First-principles data

1. amorphous Si3N4 with surface densities of 4.3 NH2 and 4.3 NH per nm², reaction MeSH → SMe* + H* (by S-H scission, opening one of the surface's Si-N bonds; MeSH = methanethiol), A = 1.16 nm², P = 10 Pa: transition-state theory on rev-vdW-DF2//r²SCAN+rVV10 (remark: this method missed its lab check on sticking probabilities; its edge-sharing tetrahedra may be unusually reactive; one patch of a glass that a learned potential made; the product can fall back, so it assumes a further step that takes 1 s; the slab has a lower form; with estimated vibrations) lg(r_net / s⁻¹) per site, competing pathways excluded, T = 150 °C -6.9, lg(r_net / s⁻¹) per site, competing pathways excluded, T = 250 °C -7.9, lg(r_net / s⁻¹) per site, competing pathways excluded, T = 350 °C -8.6, lg(r_net / s⁻¹) per site, competing pathways excluded, T = 450 °C -9.1
2. perovskite modification of SrSnO3, epitaxial (111) film, +2% in-plane biaxial strain, P21/c symmetry: GGA-PBEsol (remark: not checked against measurements) ΔE_strain relative to the unstrained structure 40.1 meV per formula unit, mean in-plane stress (positive for tension) 4.9 GPa